{"formula": "H3O⁺-mediated Si–C bond hydrolysis in Si(CH3)3–CH3 (low-k SiCOH cluster model) in aqueous solution", "case": "3 further explicit waters, etchant at 1 mol/L, an alternative to the lowest path found, direct path with no adduct", "xc": "LC-ωPBE-D3(BJ)/SMD//B3LYP-D4", "remark": "this method missed its lab check; probably too high, as the hydronium must stay beside the bond", "Gibbs free energy of activation ΔG‡ at 25 °C for the greatest climb from the reactants or any previously reached minimum [kJ mol⁻¹]": 161.6}